Computed values

- InGaZnO4 (amorphous, low density, 5.53 g/cm³), O atom (bonded to 2 Ga and 1 Zn; to 1 In, 1 Ga and 1 Zn without the defect; 2.17 Å from the defect) at an O vacancy (charge +2; the missing O was bonded to 1 Ga and 2 Zn; nearest metals Zn at 2.2 Å, Ga at 2.3 Å, Zn at 2.5 Å, Zn at 3.1 Å and Ga at 3.7 Å): HSE06 on r²SCAN geometries (remark: such values missed their lab check; a learned potential made the glass) nuclear quadrupole coupling constant C_Q of ¹⁷O 6.38 MHz